First-principles data

- HfCoNiSi2 [Cccm]: DFT-LDA density of states within about 0.2 eV of the Fermi level 0.586 states/eV per atom
- NbAg3 [Fm-3m]: HSE06 hybrid DFT density of states within about 0.2 eV of the Fermi level 0.299 states/eV per atom, mean Fermi velocity 5.235 10⁵ m/s
- Ta5Ni [Cmmm]: EAM (force field) lowest optical phonon at the zone centre (negative if imaginary) 32.73 cm⁻¹
- MgZrNi2Sb2 [R3m]: revTPSS (remark: doubtful: it includes the strain energy of another functional's geometry) formation energy -0.61 eV/atom
- Sr2MgPd4Sb3 [P-4m2], +3.6% (100) biaxial strain: r2SCAN meta-GGA density of states within about 0.2 eV of the Fermi level 0.432 states/eV per atom, mean in-plane stress, positive in tension 4.560 GPa
- Zn4S2SeTe [P3m1], -2% uniaxial strain along [0001]: r2SCAN meta-GGA lattice constant a 4.004 Å, lattice constant c 25.66 Å, density 4.962 g/cm³, mean distance to the nearest neighbour 2.383 Å, shortest distance from S to its first shell of neighbours 2.303 Å, longest distance from S to its first shell of neighbours 2.401 Å
- Nb2Co2In [P4/mbm]: r2SCAN meta-GGA formation energy -0.08 eV/atom
- AuCl3 [P21/c]: HSE06@PBE calculated smallest direct gap 2.560 eV
- Tl2MnSiTe4 [I-42m]: HSE06 hybrid DFT hole mass (harmonic mean over directions) 0.544 m_e, largest spin moment on one atom 4.628 μB
- Mg3HfAu4 [P4/mmm]: r2SCAN meta-GGA volume 18.0 Å³/atom
- Sr4Te3 [R-3m], -1.6% uniaxial strain along [1-100]: HSE06 hybrid DFT calculated band gap 0.00 eV
- Ca4BiSe2Cl [I4/mmm]: r2SCAN meta-GGA lattice constant a 6.087 Å, lattice constant c 12.18 Å, density 4.141 g/cm³, mean distance to the nearest neighbour 3.039 Å
- Rb2KAg3Sb2 [R-3m], -1% (10-10) biaxial strain: HSE06 hybrid DFT calculated smallest direct gap 1.856 eV
- IrCo3Ni4Ge4 [P3m1]: rMS-RPBEl magnetic moment 0.32 μB/atom
- MnFe8Ni3 [Pmmm]: r2SCAN meta-GGA longest distance from Ni to its first shell of neighbours 2.496 Å
- Mg2RhAl3 [R-3m], at 10 GPa: HSE06 hybrid DFT density of states within about 0.2 eV of the Fermi level 0.256 states/eV per atom, shear modulus (Hill average) 85.73 GPa, Young's modulus (Hill average) 213.3 GPa, elastic constant C11 239.1 GPa, elastic constant C12 74.49 GPa, elastic constant C13 82.35 GPa